DFT (r2SCAN) run on (1 0 0)-oriented orthorhombic magnesium silicon nitride surface, outermost layer N, subsurface MgSi, N and N finished: N surface-atom displacement along the outward normal, referenced to the slab center = -0.05 Å
r²SCAN+rVV10 run on (10-11)-oriented Bi₁₀Se₃ surface (R-3m), outermost layer Se, subsurface Bi and Bi finished: Se surface-atom displacement along the outward normal, referenced to the slab center = -0.44 Å
DFT (r2SCAN) run on (1 1 0)-oriented PdAl₂ surface (Fm-3m), outermost layer a half-occupied layer of PdAl₂, subsurface PdAl₂ finished: Pd surface-atom displacement along the outward normal, referenced to the slab center = 0.02 Å, Al surface-atom displacement along the outward normal, referenced to the slab center = -0.16 Å
DFT (r2SCAN) run on (10-10)-oriented NiTi₃S₆ surface (R-3), outermost layer NiTi₃S₆, subsurface NiTi₃S₆ finished: Ni surface-atom displacement along the outward normal, referenced to the slab center = -0.50 Å, Ti surface-atom displacement along the outward normal, referenced to the slab center = -0.39 Å
DFT (r2SCAN) run on (1 1 3)-oriented Nb₃CrB₇ surface (Cmcm), outermost layer B, subsurface NbCrB₄ finished: B surface-atom displacement along the outward normal, referenced to the slab center = -0.04 Å
DFT (r2SCAN) run on (1 0 0)-oriented vanadium surface (Im-3m), outermost layer V, subsurface V finished: V surface-atom displacement along the outward normal, referenced to the slab center = -0.17 Å
r²SCAN+U run on Ca2Mn3O8 (C2/m), (100) surface, ending in Ca over 4 O finished: Ca surface-atom displacement along the outward normal, referenced to the slab center = -0.37 Å
r²SCAN+rVV10 run on (1 0 0)-oriented Sr₄SnSe₅ surface (I4), outermost layer a half-occupied layer of SnSe, subsurface SrSe finished: Sn surface-atom displacement along the outward normal, referenced to the slab center = -0.24 Å, Se surface-atom displacement along the outward normal, referenced to the slab center = -0.03 Å
DFT (r2SCAN) run on (1 0 5)-oriented tristrontium aluminate surface (I4/mmm), outermost layer O, subsurface O finished: O surface-atom displacement along the outward normal, referenced to the slab center = -0.37 Å
r²SCAN+rVV10 run on (-1 1 1)-oriented C₂₆H₃₆Cd₂N₂S₆ surface (P-1), outermost layer H (out of HS), subsurface H, C (out of CH), a half-occupied layer of H, H (out of CH), H₂S, C, S (out of HS) and CdNH₂ finished: H surface-atom displacement along the outward normal, referenced to the slab center = -0.74 Å
DFT (r2SCAN) run on (1 1 -1)-oriented YAg(CO₃)₂ surface (C2/c), outermost layer O, subsurface CO, O, Ag, O and YCO₂ finished: O surface-atom displacement along the outward normal, referenced to the slab center = -0.79 Å
r²SCAN+U run on (1 0 0)-oriented vanadium sesquioxide surface (C2/c), outermost layer O, subsurface V finished: O surface-atom displacement along the outward normal, referenced to the slab center = -0.05 Å
DFT (r2SCAN) run on (2 1 1)-oriented cubic SrVO₃ surface, outermost layer a half-occupied layer of O, subsurface SrVO finished: O surface-atom displacement along the outward normal, referenced to the slab center = 0.40 Å
r²SCAN+U run on (1 0 0)-oriented CrSnGeO₆ surface (P4₂nm), outermost layer 2 O, subsurface O finished: O surface-atom displacement along the outward normal, referenced to the slab center = 0.12 Å
DFT (r2SCAN) run on (1 1 0)-oriented Ca₂Ta₂O₆F surface (Fd-3m), outermost layer a half-occupied layer of O, subsurface a half-occupied layer of CaTa, a half-occupied layer of O and CaTaO₂F finished: O surface-atom displacement along the outward normal, referenced to the slab center = -0.13 Å
DFT (r2SCAN) run on (1 0 0)-oriented Ca₃AlN₃ surface (P2₁/c), outermost layer Ca, subsurface Ca and N finished: Ca surface-atom displacement along the outward normal, referenced to the slab center = -0.17 Å